DFT results

## tetragonal SnPd6Y [#123]
r²SCAN results
single-crystal elastic constant C11: 210 GPa
single-crystal elastic constant C12: 116 GPa
single-crystal elastic constant C13: 124 GPa
single-crystal elastic constant C33: 209 GPa
single-crystal elastic constant C44: 76.7 GPa
single-crystal elastic constant C66: 67.0 GPa